DFT results

TlHgAsS3 [Cmce], gallium-for-mercury substitution (Ga(Hg)), 1 in 4
functional: HSE06
computed widest DOS gap near the Fermi level EF: 1.492 eV
computed energy gap between occupied and unoccupied states: 0.000 eV

Rb4BeP2(11-20) surface [R-3m], 14.4 Å film
functional: r2SCAN+SOC
remark: doubtful: it includes the strain energy of another functional's geometry
surface formation energy: 0.32 J/m²

TiPd2Au4 [C2/m], (100) surface, 9.0 Å film
functional: HSE06
work function φ: 4.81 eV

LaPtI [P-3m1], freestanding sheet, 2 layers
functional: HISS
E_vac − E_VBM: 5.42 eV

TiRuRhZn [F-43m]
functional: PET-OMat-S (machine-learned potential)
K0: 184 GPa

Ba4NiSbO8 [Cmmm]
functional: PBEsol+DMFT
long-time d-shell moment in the paramagnet (maximum over sites): 1.049 μ_B
maximum short-time (τ = 0) d-shell moment: 1.389 μ_B

Sc3CoCu2 [P4/mmm]
functional: PBEsol+DMFT
long-time d-shell moment in the paramagnet (maximum over sites): 0.331 μ_B
maximum short-time (τ = 0) d-shell moment: 1.453 μ_B
effective mass enhancement: 1.282

fluorite-type radium difluoride
functional: PBEsol
longitudinal acoustic velocity (polycrystalline average): 3.540 km/s
transverse elastic wave velocity in the polycrystal: 1.811 km/s
ΘD (elastic): 218.4 K

fergusonite yttrium orthotantalate [C2/c], germanium-for-tantalum substitution (Ge(Ta)), 1 in 4
functional: LDA
net spin magnetisation per cell: 1 μ_B
largest atomic spin magnetic moment: 0.138 μ_B

geikielite (MgTiO3) [R-3], Y substituting for Mg, 1 in 8
functional: PBEsol+DMFT
remark: doubtful: differences from other cells or methods may come from unequal k-meshes, smearings or other settings
long-time d-shell moment in the paramagnet (maximum over sites): 0.814 μ_B
maximum short-time (τ = 0) d-shell moment: 1.370 μ_B

Ga4Al3Sb7 [R3], germanium-for-gallium substitution (Ge(Ga)) (site 2 of 2), 1 in 8
functional: rev-vdW-DF2
remark: doubtful: it includes the strain energy of another functional's geometry
substitution energy E_sub: 1.00 eV

Mg5ZnGa6 [Immm]
functional: r2SCAN+SOC
DOS within ~0.4 eV of EF: 0.316 states/eV per atom

GeSbTe [Pnna]
functional: rev-vdW-DF2
computed bandgap energy: 0.31 eV

TaMnB4 [P6/mmm], Cr substituting for Mn, 1 in 8
functional: HSE06
DOS within ~0.4 eV of EF: 0.185 states/eV per atom
DOS spin polarization near EF: 3.88 %
net spin magnetisation per cell: 0.304 μ_B
largest atomic spin magnetic moment: 3.238 μ_B

ordered Ta1.5Nb0.5O5 [Pm]
functional: r2SCAN
effective mass of electrons: 0.77 m_e

CoPtCu2 [P4mm], Al substituting for Pt, 1 in 8
functional: PBEsol
substitution energy E_sub: -1.16 eV